Computed values

When Ni$_{4}$GeSi in Pmn2$_{1}$, No. 31 is calculated with r²SCAN, the magnetic moment is 0.0 μ_B/atom.

When the (21$\bar{3}$1) surface of alpha-Hg is calculated with r2SCAN+rVV10 (remark: perhaps lowered by a distortion), the γ$_{surf}$ is 0.5 J m-2.

When Li$_{4}$HfS$_{4}$ in Pnma, No. 62 is calculated with HSE, the calculated VBM–CBM gap is 4.6 eV.

When the (100) surface of Cs$_{4}$B$_{5}$C$_{25}$ in Amm2, No. 38 is calculated with r²SCAN, the γ$_{surf}$ is 0.3 J m-2.

We ran r²SCAN on Ni$_{2}$Sc$_{2}$O$_{7}$ in Fd$\bar{3}$m, No. 227 and found that its formation enthalpy is -2.3 eV/atom.

We ran r²SCAN on chalcopyrite CaGeN$_{2}$ and found that its ρ$_{calc}$ is 4.42 g/cm3 and its decomposition energy ΔE$_{d}$ (compound minus competing phases) is 9 meV atom⁻¹.

When the (111) surface of LaNiSn$_{2}$ in Cmcm, No. 63 (without spin polarization) is calculated with r²SCAN, the work function φ is 4.0 eV.

We ran r²SCAN on antifluorite Mg2Ge in Fm-3m and found that its ρ$_{calc}$ is 3.12 g/cm3, its decomposition energy ΔE$_{d}$ (compound minus competing phases) is -101 meV atom⁻¹ and its E$_{coh}$ per atom is 2.79 eV/atom. Experimentally, Mg2Ge (Fm-3m) has a density of 3.08 g/cm³ (antifluorite).

When the (100) surface of HfNi$_{3}$ in I4/mmm, No. 139 (without spin polarization) is calculated with r²SCAN, the γ$_{surf}$ is 2.6 J m-2.

When In2S in R-3m is calculated with r2SCAN+rVV10, the magnetic moment is 0.0 μ_B/atom.

We ran r2SCAN+U on Ni$_{3}$Co$_{2}$O$_{6}$ in C2/m, No. 12 and found that its V/N is 9 Å³ per atom.

We ran the study of doping limits (r2SCAN, against HSE06's band edges) on Bi$_{2}$Mg$_{4}$O$_{9}$ in P$\bar{3}$c1, No. 165 and found that its Fermi-level limit for hole doping, measured upward from the top of the valence band is 1.42 eV.

When Y$_{3}$MgN in Pm$\bar{3}$m, No. 221 is calculated with r²SCAN, the E$_{surf}$ for the lowest-energy termination of the most easily formed face is 0.86 J m-2 and the work function of the most stable termination of the lowest-energy surface is 2.87 eV.

When Y$_{2}$Mg$_{3}$Ge$_{3}$O$_{12}$ in I4$_{1}$/acd, No. 142 is calculated with HSE, the calculated lowest direct bandgap is 5.31 eV.

When the (105) surface of ThCr2Si2-type SrCo$_{2}$Si$_{2}$ (without spin polarization) is calculated with r²SCAN, the γ$_{surf}$ is 1.4 J m-2.

We ran r²SCAN on Fe4Al3 in I4/mmm and found that its shear modulus G is 74 GPa and its Young's modulus (Y) is 190 GPa.

We ran r2SCAN+rVV10 on MgCdTe2 in P-3m1 and found that its ρ$_{calc}$ is 6.02 g/cm3, its decomposition energy ΔE$_{d}$ (compound minus competing phases) is 95 meV atom⁻¹ and its E$_{coh}$ per atom is 2.72 eV/atom.

We ran HSE on SrFe7Sc15InS32 in Cm and found that its V/N is 21 Å³ per atom.

We ran HSE on Zn2P2S6 in C2/m and found that its calculated lowest direct bandgap is 3.57 eV.

When ScTi$_{2}$N$_{2}$ in R$\bar{3}$m, No. 166 is calculated with r²SCAN, the magnetic moment is 0.0 μ_B/atom.

When the (111) surface of SnGe$_{7}$ in P$\bar{4}$3m, No. 215 is calculated with r2SCAN+rVV10, the γ$_{surf}$ is 1.3 J m-2.

When Ca$_{6}$NiAu$_{5}$ in P4/mmm, No. 123 is calculated with r²SCAN, the ρ$_{calc}$ is 7.79 g/cm3, the decomposition energy ΔE$_{d}$ (compound minus competing phases) is 88 meV atom⁻¹, the E$_{coh}$ per atom is 3.51 eV/atom and the D(E$_{F}$) is 0.63 per eV per atom.

We ran r2SCAN+rVV10 on the (011) surface of NiIrSn$_{2}$ in Pnnm, No. 58 (without spin polarization) and found that its γ$_{surf}$ is 1.6 J m-2.

We ran r²SCAN on Sc13Zr2N16 in I4/mmm and found that its ρ$_{calc}$ is 4.49 g/cm3, its decomposition energy ΔE$_{d}$ (compound minus competing phases) is 92 meV atom⁻¹, its E$_{coh}$ per atom is 6.55 eV/atom and its D(E$_{F}$) is 0.15 per eV per atom.

When the (010) surface of Ra$_{6}$AgS$_{5}$ in Cmcm, No. 63 is calculated with r2SCAN+rVV10, the γ$_{surf}$ is 0.3 J m-2.

When CoGeO$_{3}$ in C2/c, No. 15 is calculated with r2SCAN+U, the shear modulus G is 59 GPa and the Young's modulus (Y) is 156 GPa.

When Sr29La2O32 in Cmmm is calculated with r²SCAN, the ρ$_{calc}$ is 5.03 g/cm3 and the E$_{coh}$ per atom is 5.41 eV/atom.

We ran G0W0 with spin-orbit coupling on Sr$_{2}$CdS$_{3}$ in Pnma, No. 62 and found that its calculated VBM–CBM gap is 3.9 eV.

When Mg8InBi6 in R-3 is calculated with r2SCAN+rVV10, the formation enthalpy is -0.2 eV/atom.

When the (010) surface of Cu$_{2}$CdGeTeS$_{3}$ in Cm, No. 8 is calculated with r²SCAN, the γ$_{surf}$ is 0.5 J m-2.

When Mn$_{2}$FeRh$_{2}$Pd$_{2}$Pb in Pmmn, No. 59 is calculated with r²SCAN, the ρ$_{calc}$ is 10.61 g/cm3, the decomposition energy ΔE$_{d}$ (compound minus competing phases) is 99 meV atom⁻¹, the E$_{coh}$ per atom is 4.42 eV/atom and the D(E$_{F}$) is 0.35 per eV per atom.

When the (10$\bar{1}$1) surface of PbSi$_{2}$O$_{6}$ in P$\bar{3}$1m, No. 162 is calculated with HSE06, as a correction to r2SCAN+rVV10 (remark: about 0.8 eV less on a face of like energy), the HSE06 ionisation potential (IP) is 9.06 eV and the HSE06 electron affinity of the most stable surface is 6.32 eV.